Hf₄Ga₃ (P6/mmm, #191)
functional: DFT-r2SCAN
average Hf Bader charge: 0.68 e
average Ga Bader charge: -0.91 e

Rb₂CrBrCl₃ (Aea2, #41)
functional: r2SCAN+U+rVV10
average Rb Bader charge: 0.87 e
average Cr Bader charge: 1.36 e
average Br Bader charge: -0.76 e
average Cl Bader charge: -0.78 e

C₆H₄Cl₄GaNSTe (P1̄, #2)
functional: r2SCAN+rVV10
average Cl Bader charge: -0.62 e

NbCuGaAl (Pmmm, #47)
functional: DFT-r2SCAN
average Nb Bader charge: 0.38 e
average Cu Bader charge: -0.66 e
average Ga Bader charge: -0.56 e
average Al Bader charge: 0.84 e

Sr3Pt4Ga4 (Immm)
functional: DFT-r2SCAN
average Sr Bader charge: 1.42 e
average Pt Bader charge: -1.38 e
average Ga Bader charge: 0.32 e

SrAgZn (Pnma, #62)
functional: DFT-r2SCAN
average Sr Bader charge: 1.33 e
average Ag Bader charge: -0.94 e
average Zn Bader charge: -0.39 e

BaOsO₄Br (C2/m, #12)
functional: r2SCAN+rVV10
average Ba Bader charge: 1.67 e
average Os Bader charge: 2.60 e
average O Bader charge: -0.89 e
average Br Bader charge: -0.70 e

Pt8As (I4/mmm)
functional: DFT-r2SCAN
average Pt Bader charge: -0.07 e
average As Bader charge: 0.55 e

FePd₅Te (P4/mmm, #123)
functional: DFT-r2SCAN
average Fe Bader charge: 0.85 e
average Pd Bader charge: -0.22 e
average Te Bader charge: 0.26 e

Ag2FeGaO4 (P-3m1)
functional: r2SCAN+U
average Ag Bader charge: 0.53 e
average Fe Bader charge: 1.92 e
average Ga Bader charge: 1.99 e
average O Bader charge: -1.24 e

Ca₂Au₃Sn (Fmmm, #69)
functional: DFT-r2SCAN
average Ca Bader charge: 1.44 e
average Au Bader charge: -0.91 e
average Sn Bader charge: -0.17 e

CaFeRh (Imma, #74)
functional: DFT-r2SCAN
average Ca Bader charge: 1.28 e
average Fe Bader charge: -0.05 e
average Rh Bader charge: -1.23 e

SnVSe₂ (P6̄m2, #187)
functional: DFT-r2SCAN
average Sn Bader charge: 0.35 e
average V Bader charge: 1.32 e
average Se Bader charge: -0.84 e

PdGeSe (Pca21)
functional: DFT-r2SCAN
average Pd Bader charge: -0.18 e
average Ge Bader charge: 0.62 e
average Se Bader charge: -0.44 e

CsErSnI6 (P312)
functional: r2SCAN+rVV10
average Cs Bader charge: 0.84 e
average Er Bader charge: 1.91 e
average Sn Bader charge: 1.01 e
average I Bader charge: -0.63 e

Yb₂Pd₆In₁₃ (C2/m, #12)
functional: DFT-r2SCAN
average Yb Bader charge: 1.37 e
average Pd Bader charge: -0.90 e
average In Bader charge: 0.21 e

ZnScCrS4 (Imma)
functional: DFT-r2SCAN
average Zn Bader charge: 1.00 e
average Sc Bader charge: 1.88 e
average Cr Bader charge: 1.44 e
average S Bader charge: -1.08 e

Ba₂PdGe₃ (Fmmm, #69)
functional: DFT-r2SCAN
average Ba Bader charge: 1.27 e
average Pd Bader charge: -0.77 e
average Ge Bader charge: -0.59 e

C12H18O5 (Pc)
functional: r2SCAN+rVV10
average C Bader charge: 0.36 e
average H Bader charge: 0.09 e
average O Bader charge: -1.18 e

sodium thioantimonite (Na₃SbS₃) (P2₁3, #198)
functional: DFT-r2SCAN
average Na Bader charge: 0.86 e
average Sb Bader charge: 1.11 e
average S Bader charge: -1.23 e

BaPdAs (I4₁md, #109)
functional: r2SCAN+rVV10
average Ba Bader charge: 1.30 e
average Pd Bader charge: -0.51 e
average As Bader charge: -0.79 e

Ti5Ir6In (Cmmm)
functional: DFT-r2SCAN
average Ti Bader charge: 1.57 e
average Ir Bader charge: -1.41 e
average In Bader charge: 0.59 e

TiPt8Cu2 (C2/m)
functional: DFT-r2SCAN
average Ti Bader charge: 1.71 e
average Pt Bader charge: -0.32 e
average Cu Bader charge: 0.41 e

Ni₃Au₂Zn₄ (C2/m, #12)
functional: DFT-r2SCAN
average Ni Bader charge: -0.04 e
average Au Bader charge: -0.76 e
average Zn Bader charge: 0.41 e

La₂IrGe₃ (Fmmm, #69)
functional: DFT-r2SCAN
average La Bader charge: 1.58 e
average Ir Bader charge: -1.38 e
average Ge Bader charge: -0.59 e

LiBaHgF6 (P312)
functional: DFT-r2SCAN
average Li Bader charge: 0.92 e
average Ba Bader charge: 1.77 e
average Hg Bader charge: 1.55 e
average F Bader charge: -0.71 e

Sc2Rh5Te (Pbam)
functional: DFT-r2SCAN
average Sc Bader charge: 1.60 e
average Rh Bader charge: -0.65 e
average Te Bader charge: 0.06 e

Cs₂HgZn₂Se₄ (C2/m, #12)
functional: r2SCAN+rVV10
average Cs Bader charge: 0.78 e
average Hg Bader charge: 0.49 e
average Zn Bader charge: 0.80 e
average Se Bader charge: -0.91 e

C₇H₈O₂S (P1̄, #2)
functional: r2SCAN+rVV10
average C Bader charge: 0.22 e
average H Bader charge: 0.07 e
average O Bader charge: -1.19 e
average S Bader charge: 0.28 e

SrY2Pd3 (P4/mmm)
functional: DFT-r2SCAN
average Sr Bader charge: 1.28 e
average Y Bader charge: 1.66 e
average Pd Bader charge: -1.53 e

Hf₃Ni₂Au₃ (P6̄2m, #189)
functional: DFT-r2SCAN
average Hf Bader charge: 1.76 e
average Ni Bader charge: -1.00 e
average Au Bader charge: -1.09 e

AuCrI₄ (C2/c, #15)
functional: r2SCAN+U+rVV10
average Au Bader charge: 0.01 e
average Cr Bader charge: 1.23 e
average I Bader charge: -0.31 e